Computed values

When the (10-10) facet of Ti4SiN3 (#194) is calculated with r²SCAN, the workfunction is 3.22 eV.
We ran r²SCAN on the (11-20) facet of KAu5 (#191) and found that its workfunction is 4.10 eV.
We ran r²SCAN on the (100) facet of C15 GdCo2 and found that its workfunction is 3.04 eV.
When the (212) facet of WTc3 (#131) is calculated with r²SCAN, the workfunction is 4.47 eV.